Ga₁₂Al₆ON₁₄As₃ [P31m, no. 157] by DFT-LDA => density of states within about 0.4 eV of the Fermi level 0.153 states/eV per atom
WIrCo₂ [Cmcm, no. 63], (110) slab, slab thickness = 9.1 Å by r2SCAN+rVV10 => net magnetic moment 0.60 μB/atom
Sc4Ni6Sn3Ge [Pm] by GGA-PBEsol => formation energy -0.66 eV/atom
Al₃N₂P [I4̄m2, no. 119], neutral phosphorus monovacancy, relative to the pure elements, supercell of 54 atoms by BLYP+D3(BJ) (remark: doubtful: it includes the strain energy of another functional's geometry) => formation energy 1.29 eV
PtAg₃ [R3̄m, no. 166] by MACE-MPA-0 (machine-learned potential) => elastic constant C44 25.68 GPa, Poisson's ratio (Hill average) 0.354, longitudinal speed of sound in a polycrystal 3.645 km/s, transverse speed of sound in a polycrystal 1.733 km/s, elastic Debye temperature 225.3 K
Cd5S3Se2 [Cm], (010) surface, 8.4 Å film by r²SCAN => theoretical smallest direct gap 1.952 eV
Fe₃B₄ [Immm, no. 71], carbon-for-boron substitution (9-fold site), 1-in-20 replacement by HSE (remark: doubtful) => substitution energy 1.38 eV
Hf₂TiO₆ [P4₂/mnm, no. 136], (001) slab, slab thickness = 18.7 Å by r2SCAN+D3(BJ) => ionization energy 5.07 eV
Zr₂InC [R3̄m, no. 166], neutral indium monovacancy, 52-site supercell by GGA-PBEsol => density of states within about 0.4 eV of the Fermi level 0.393 states/eV per atom
La₃MnAlS₇ [P6₃, no. 173], zinc-for-manganese substitution, 1-in-4 replacement by GGA-PBEsol (remark: not the ground state) => substitution energy -0.29 eV
Ni₅GaSe₂ [I4/mmm, no. 139], sheet, layer count 1 by HISS => theoretical band gap 0.00 eV
Y₃RhNi [P2₁/m, no. 11] by r²SCAN => formation energy -0.54 eV/atom
Sc₇Ga₅Ge₆O₃₀ [P1, no. 1] by GGA-PBEsol (remark: doubtful) => hole mass (harmonic mean over directions) 3.291 m_e
Zr₁₀Ga₃Bi₃ [P6̄2m, no. 189], neutral bismuth antisite on the zirconium site (next to 3 Bi, 2 Ga and 10 Zr), relative to the pure elements, supercell of 32 atoms by r2SCAN+D3(BJ)-ATM+SOC (remark: doubtful: it includes the strain energy of another functional's geometry) => formation energy 2.20 eV
Ba₃SrSb₄H₄ [P1, no. 1] by DFT-LDA (remark: doubtful: it includes the strain energy of another functional's geometry) => formation energy -0.77 eV/atom
LaIrAs₂, (11-20) film, ~10 Å thick, indexed on the ordered crystal's axes, outermost La replaced by Y by HSE => work function 4.17 eV
BiScO3 [R3c] by HSE03 => theoretical band gap 3.99 eV
CsRbHgSn [Amm2, no. 38], neutral cesium antisite on the rubidium site, 32-site supercell by HISS => theoretical widest gap near the Fermi level 0.644 eV, theoretical gap between filled and empty levels 0.644 eV
PbSnSe₂ [P4/nmm, no. 129], (100) slab, slab thickness = 8.5 Å by HSE03 => electron affinity 3.59 eV
TaMo₂Se₆ [Cm, no. 8], sheet, 2 ML by r2SCAN+rVV10 => density of states within about 0.2 eV of the Fermi level 0.403 states/eV per atom
Ti₆RuSi₁₁ [P1, no. 1], dopants close together by PET-MAD-S 1.6 (machine-learned potential) => interaction energy of the pair (negative for attraction) -0.230 eV
LaCu₂InGe [P4/nmm, no. 129] by r²SCAN => volume 19.6 Å³/atom
BaSrRhO3 [C2/m] by MACE-MPA-0 (machine-learned potential) (remark: without LO-TO splitting) => highest zone-center phonon frequency 564 cm-1
hexagonal WC [P-6m2], Cr substituting for W, 1 in 18 by HSE => density of states within about 0.4 eV of the Fermi level 0.107 states/eV per atom
Lu₂ScAlO₆ [R3, no. 146], lead-for-scandium substitution, 1-in-4 replacement by GGA-PBEsol => theoretical widest gap near the Fermi level 2.304 eV, theoretical gap between filled and empty levels 0.000 eV
MnFe₃ [P6₃/mmc, no. 194], (0001) slab, slab thickness = 5.8 Å by HSE (remark: doubtful: it includes the strain energy of another functional's geometry) => surface energy 1.92 J/m2
Y2Fe3Al [P63/mmc], (10-10) surface, 4.5 Å film by MACE-MPA-0 (machine-learned potential) => surface energy 1.09 J/m2
Hf4CuGa [P4/mcc], (101) surface, 8.1 Å film by r²SCAN => mean distance to the nearest neighbour 2.690 Å, distance between the film's outermost nuclei 6.578 Å, shortest distance between two atoms 2.492 Å
V₅CrC₄ [Cm, no. 8] by PET-OMat-S (machine-learned potential) => shear modulus (Hill average) 136.4 GPa, Young's modulus (Hill average) 349.0 GPa, highest zone-centre vibration of the computed cell 752.3 cm⁻¹, energy of mixing from Cr3C2 and V3C2 in the Cmcm structure 8.131 meV/atom, Poisson's ratio (Hill average) 0.280, longitudinal speed of sound in a polycrystal 8.574 km/s
LaNi₃Si₂ [P6₃/mmc, no. 194] by r²SCAN => formation energy -0.70 eV/atom
Sr₂MnCu₃Ge₄ [C222, no. 21], barium-for-strontium substitution, 1-in-6 replacement by GGA-PBEsol => density of states within about 0.4 eV of the Fermi level 0.423 states/eV per atom, spin polarisation near the Fermi level 14.38 %, net spin moment of the cell 8.793 μB, largest spin moment on one atom 3.164 μB
InSb [P3m1, no. 156], tellurium-for-antimony substitution, 1-in-18 replacement by AM05 (remark: doubtful: it includes the strain energy of another functional's geometry) => substitution energy -0.13 eV